1. low-temperature 4H-MnO3Sr: r²SCAN+U electron density of states mass 5.2 m_e, effective density of conduction states at 300 K 3e+20 per cm³, distance to the next conduction band of its spin 0.00 eV, hole mass 2.1 m_e, hole density of states mass 2.0 m_e, effective density of valence states at 300 K 6.8e+19 per cm³
2. RbSbSnTe3 [P2_1/m]: r²SCAN+rVV10 electron density of states mass 1.4 m_e, effective density of conduction states at 300 K 4.3e+19 per cm³, distance to the next conduction band 0.24 eV, hole mass 0.66 m_e, hole density of states mass 1.1 m_e, effective density of valence states at 300 K 3.1e+19 per cm³
3. Br6RbU [R-3]: r²SCAN+rVV10 electron density of states mass 9.6 m_e, effective density of conduction states at 300 K 7.4e+20 per cm³, distance to the next conduction band of its spin 0.00 eV, hole density of states mass 25 m_e, effective density of valence states at 300 K 3.2e+21 per cm³, distance to the next valence band of its spin 0.44 eV
4. S4TbTm [Cm]: DFT-r2SCAN electron density of states mass 0.56 m_e, effective density of conduction states at 300 K 1.1e+19 per cm³, distance to the next conduction band 1.23 eV, hole mass 1.2 m_e, hole density of states mass 2.9 m_e, effective density of valence states at 300 K 1.2e+20 per cm³